{"formula": "Nb2CSi", "sg": "P63/mmc", "case": "(11-20) surface, 4.8 Å film", "xc": "hybrid DFT (HSE06)", "theoretical E_gap [eV]": 0.00}
{"formula": "Au₃Co₂Ti₃", "sg": "#189", "case": "(101̄0) facet, 5.9 Å thick", "xc": "DFT (r2SCAN)", "average nearest-neighbour interatomic distance [Å]": 2.462, "slab thickness d between the centres of the outermost atoms [Å]": 4.528, "shortest interatomic distance [Å]": 2.331}
{"formula": "Y2Ni2Cu3", "sg": "C2/m", "case": "(100) surface, 13.2 Å film", "xc": "hybrid DFT (HSE06)", "theoretical E_gap [eV]": 0.00}
{"formula": "Y7Pd2Se2", "sg": "Imm2", "case": "(010) surface, 15.2 Å film", "xc": "DFT (PBEsol)", "density of electronic states g(E) within roughly 0.2 eV on either side of the Fermi level [states/eV per atom]": 1.089}
{"formula": "δ-WC", "case": "gold substituting for tungsten (Au_W), sublattice concentration 1/18", "xc": "DFT (PBEsol)", "energy of substitution [eV]": 5.63}
{"formula": "Ir₂Ca₃Sr₂", "sg": "#2", "xc": "DFT (r2SCAN)", "average volume per atom [A^3/atom]": 29.3}
{"formula": "PbCuEr", "sg": "#186", "xc": "HISS", "theoretical E_gap [eV]": 0.00}
{"formula": "RuH", "sg": "Fm-3m", "case": "(110) surface, 5.6 Å film", "xc": "HISS", "remark": "doubtful: it includes the strain energy of another functional's geometry", "surface energy σ [J m-2]": 2.51}
{"formula": "NbVO₄", "sg": "#88", "case": "(001) facet, 10.1 Å thick", "xc": "hybrid DFT (HSE06)", "EA [eV]": 3.90}
{"formula": "AlZnAsS", "sg": "#160", "case": "(112̄0) facet, 9.8 Å thick", "xc": "HISS", "theoretical minimum vertical band gap [eV]": 3.029}
{"formula": "Pb₃S₂Se", "sg": "#8", "case": "neutral antisite sulfur on the lead sublattice (S_Pb) (site 6 of 6), 36-atom cell, chemical potentials of the pure elements", "xc": "DFT (r2SCAN)", "defect formation enthalpy ΔH_f [eV]": 2.21}
{"formula": "Ga₂Mg₃GeO₈", "sg": "#8", "case": "neutral antisite magnesium on the gallium sublattice (Mg_Ga) (site 2 of 2), 28-atom cell, chemical potentials of the pure elements", "xc": "hybrid DFT (HSE06)", "defect formation enthalpy ΔH_f [eV]": 0.50}
{"formula": "NbVMo2", "sg": "Fm-3m", "case": "neutral V-on-Nb antisite, 32-atom cell", "xc": "DFT (r2SCAN)", "mean radial displacement of the defect's first coordination shell (positive outward) [Å]": -0.038, "max. displacement of host atoms [Å]": 0.038}
{"formula": "Ti2Pt2S5O3", "sg": "Cm", "xc": "PBEsol+DMFT", "theoretical E_gap [eV]": 0.00}
{"formula": "InNbTaC", "sg": "#187", "case": "(112̄0) facet, 7.9 Å thick", "xc": "DFT (PBEsol)", "WF [eV]": 3.82}
{"formula": "ordered TiSi₁.₂₅Ge₀.₇₅", "sg": "#8", "xc": "DFT (r2SCAN)", "Voigt–Reuss–Hill shear modulus [GPa]": 101.7, "E_Hill [GPa]": 241.0, "TiSi₂–TiGe₂ mixing energy (Cmcm endmembers as reference) [meV atom⁻¹]": 18.20, "ν (Hill average)": 0.185, "polycrystalline longitudinal elastic wave velocity v_l [km/s]": 7.176, "aggregate shear-wave velocity V_S [km/s]": 4.460}
{"formula": "CoCrB", "sg": "#69", "case": "(110) facet, 5.3 Å thick", "xc": "SevenNet-l3i5 (machine-learned potential)", "surface energy σ [J m-2]": 3.18}
{"formula": "TiBaAsPO₈", "sg": "#143", "xc": "HSE06+BSE", "binding energy E_bind of the lowest momentum-direct exciton [eV]": 1.188, "optical gap (lowest bright exciton) [eV]": 3.880, "strong-absorption onset (α = 10 μm⁻¹) [eV]": 3.810, "optical reflectance for 589 nm light [%]": 11.70, "refractive index at 589 nm": 2.040}
{"formula": "YSi₂", "sg": "#191", "case": "indium substituting for yttrium (In_Y), sublattice concentration 1/8", "xc": "hybrid DFT (HSE06)", "density of electronic states g(E) within roughly 0.4 eV on either side of the Fermi level [states/eV per atom]": 0.453}
{"formula": "MoNbSe₃Te", "sg": "#31", "case": "isolated sheet, 1 ML", "xc": "MS-PBEl", "density of electronic states g(E) within roughly 0.2 eV on either side of the Fermi level [states/eV per atom]": 0.809}
{"formula": "CaRhN", "sg": "P4/mmm", "xc": "DFT (PBEsol)", "lowest zone-centre optic mode frequency (negative when imaginary) [cm-1]": 162.8}
{"formula": "Ag₂BaBSe₄", "sg": "#121", "case": "carbon substituting for boron (C_B), sublattice concentration 1/4", "xc": "DFT (r2SCAN)", "lattice parameter a [Å]": 6.860, "unit cell dimension c [Å]": 8.041, "⟨d⟩ from the doped site to its 4 NNs [Å]": 1.999, "relative change in volume per atom [%]": 0.303}
{"formula": "ordered GeS₀.₂₅Se₀.₇₅", "case": "tellurium substituting for selenium (Te_Se) (site 1 of 2) in a sheet, doped with 16.7% tellurium", "xc": "PBEsol+SOC", "ionization energy [eV]": 4.24}
{"formula": "antifluorite Mg₂Ge", "sg": "#225", "case": "(111) facet, 11.0 Å thick", "measured": "bulk Mg2Ge (antifluorite, Fm-3m): band gap = 0.54 eV (298 K, indirect)", "xc": "DFT (LDA)", "theoretical E_gap [eV]": 0.52}